monoclinic Ge7C5 (space group Cm, #8), Al_Ge center (site 5 of 7), site fraction 1/21 by DFT-LDA → DOS within ~0.4 eV of EF 0.108 states/eV per atom
tetragonal Ga2Te5 (space group I4/m, #87), S_Ga center, site fraction 1/8 by r2SCAN meta-GGA → total spin magnetic moment of the cell 0.999 μB, largest local spin magnetic moment μ_spin 0.177 μB
tetragonal Ba5SrMg4 (space group P4/mmm, #123) by DFT-LDA → DOS within ~0.4 eV of EF 0.923 states/eV per atom
Al5S6 (space group C2/m) by HSE06 hybrid DFT → DOS within ~0.4 eV of EF 0.191 states/eV per atom
tetragonal SrRu2SiP(100) (space group I4mm, #107), 6.2 Å thick layer by HSE06 hybrid DFT → computed electronic band gap 0.00 eV
CaMg8Rh4 (space group C2/m), neutral Mg vacancy (next to 1 Ca, 5 Mg and 4 Rh), 26-atom cell by HSE06 hybrid DFT → DOS within ~0.4 eV of EF 0.334 states/eV per atom
orthorhombic Zr5CN4(010) (space group Immm, #71), 6.9 Å thick layer by AM05 (remark: doubtful: it includes the strain energy of another functional's geometry) → surface formation energy 1.64 J m-2
Cr4AlB6 MAB phase by r2SCAN meta-GGA → DOS within ~0.4 eV of EF 0.439 states/eV per atom
CaPdBi (space group Pnma), (100) surface, 7.4 Å film by HSE06 hybrid DFT → DOS within ~0.2 eV of EF 0.440 states/eV per atom
orthorhombic CrIr3(100) (space group Pmmn, #59), 8.5 Å thick layer by vdW-DF-C09 (remark: doubtful: it includes the strain energy of another functional's geometry) → surface formation energy 3.41 J m-2
tetragonal RbAgC2(110) (space group P4/mmm, #123), 18.9 Å thick layer by r²SCAN+rVV10 → electron affinity 2.43 eV
monoclinic YSc4AlN6 (space group Cm, #8), C_N center (next to 1 Al, 3 Sc and 2 Y), site fraction 1/12 by r2SCAN meta-GGA → energy of substitution 4.29 eV
monoclinic Hf3S2Se3Te (space group Cm, #8), sheet, 1L nanosheet by vdW-DF3-opt1 → electron affinity 5.02 eV
tetragonal Rh2In2Sn (space group P4/mbm, #127) by DFT-LDA → computed electronic band gap 0.00 eV
CrRu2Zn (space group P4/mmm), (110) surface, 8.1 Å film by DFT-LDA → work function Φ 5.14 eV
CsGaH4 (space group Pnma), (100) surface, 4.9 Å film by HSE06 hybrid DFT (remark: doubtful: the cells may differ in a second way, such as a distortion that only some of them made, so their differences needn't come from the stated change) → computed electronic band gap 5.94 eV
Mo2RhPt (space group Pmm2), neutral Pt-on-Rh antisite, 32-atom cell by HSE06 hybrid DFT → DOS within ~0.4 eV of EF 0.447 states/eV per atom
Sc2SiS, (11-20) film, film thickness ~7 Å, {110}-oriented with respect to the parent cubic axes, Y in place of the outermost Sc by r2SCAN meta-GGA → work function Φ 3.64 eV
orthorhombic CePdIn4 (space group Cmcm, #63) by r2SCAN meta-GGA → DOS within ~0.4 eV of EF 0.548 states/eV per atom, largest local spin magnetic moment μ_spin 1.055 μB
tetragonal PtIn2(101) (space group I4/mcm, #140), 4.2 Å thick layer by r2SCAN meta-GGA → mean distance to the closest neighbouring atom 2.689 Å, height difference between the highest and lowest nuclei in the film 2.452 Å, minimum interatomic distance 2.689 Å
marcasite-type CoSe2, Al_Co center, site fraction 1/8 by r2SCAN meta-GGA → a 4.935 Å, b 5.860 Å, unit cell dimension c 3.621 Å, average of the 6 shortest interatomic distances from the doping site 2.501 Å, relative change in mean atomic volume 2.668 %
tetragonal MnPd4Cu4 (space group I4/mmm, #139) by DFT (PBEsol) → atomic volume 13.0 A^3/atom
hexagonal AgCuO2 (space group P6_3/mmc, #194), Cd_Cu center, site fraction 1/8 by HSE06 hybrid DFT → DOS within ~0.4 eV of EF 0.065 states/eV per atom, degree of spin polarisation around EF -61.30 %, total spin magnetic moment of the cell 15 μB, largest local spin magnetic moment μ_spin 1.057 μB
Ba8Ir4CuAu3 (space group R3m) by PET-OMat-S (machine-learned potential) → enthalpy of mixing ΔH_mix from the R3m end members Ba2IrCu and Ba2IrAu 8.081 meV atom⁻¹
tetragonal SnGeSe4(101) (space group P-42c, #112), 15.1 Å thick layer by HSE06 hybrid DFT → surface formation energy 0.23 J m-2
orthorhombic LuVO3(001) (space group Pnma, #62), 10.3 Å thick layer by rMS-RPBEl → DOS within ~0.2 eV of EF 0.269 states/eV per atom, degree of spin polarisation around EF 100 %, largest local spin magnetic moment μ_spin 1.851 μB
TiTaMoRh (space group F-43m), (110) surface, 8.8 Å film by HSEsol+SOC → work function Φ 4.66 eV
monoclinic CoRhAs2S2 (space group P2_1, #4) by HSE06 hybrid DFT → mass density 6.890 g/cc, mean distance to the closest neighbouring atom 2.290 Å, a 5.656 Å, b 5.660 Å, unit cell dimension c 5.659 Å, β (conventional cell) 90.17 °
CaCu5-type LaNi5 (space group P6/mmm, #191), Zn_Ni center (6-fold site), 3.33% Zn-doped by DFT (PBEsol) → a 4.929 Å, unit cell dimension c 3.921 Å, average of the 6 shortest interatomic distances from the doping site 2.445 Å, relative change in mean atomic volume 0.654 %
trigonal Hf2VCN2 (space group P3m1, #156), Zr_Hf center (next to 6 N), site fraction 1/8 by DFT (PBEsol) (remark: doubtful: the cells may differ in a second way, such as a distortion that only some of them made, so their differences needn't come from the stated change) → energy of substitution -0.03 eV
rhombohedral NiAg2Cu4 (space group R3m, #160) by EAM (force field) → single-crystal elastic constant C44 31.04 GPa, Poisson's ratio νH in the Hill approximation 0.383, vL (polycrystal) 4.121 km s⁻¹, polycrystalline transverse sound velocity 1.793 km s⁻¹, Debye temperature derived from elastic moduli 252.6 K
Pt3TeS3Se2 (space group P3m1), neutral F interstitial, 36-atom cell by HSEsol → DOS within ~0.4 eV of EF 0.102 states/eV per atom